- HfSi5C3Ge3 [Pm]: PBE (remark: doubtful: it includes the strain energy of another functional's geometry) formation energy per atom 0.23 eV per atom
- ZnSO4 [F-43m]: LDA (remark: doubtful: it includes the strain energy of another functional's geometry) formation energy per atom -1.65 eV per atom; vs measured: ZnSO4 (orthorhombic, Pnma): formation enthalpy = -978.2 kJ/mol (298 K)
- Sn5Si3 [R3m]: PBEsol formation energy per atom 0.13 eV per atom
- LuPb2VO6 [P4/mmm]: r²SCAN formation energy per atom -2.18 eV per atom
- In3Ga2AlP6 [Cm]: PBEsol+D3(BJ) (remark: doubtful: it includes the strain energy of another functional's geometry) formation energy per atom -0.24 eV per atom
- ScInAlN3 [P-3m1], P-3m1 site ordering, fraction of unlike pairs = 17%: PBEsol formation energy per atom -0.98 eV per atom
- LaYAl2O6 [Imm2]: PBEsol (remark: doubtful: it includes the strain energy of another functional's geometry) formation energy per atom -3.46 eV per atom
- GeBiSb3Se7 [P3m1]: PBE (remark: doubtful: it includes the strain energy of another functional's geometry) formation energy per atom -0.30 eV per atom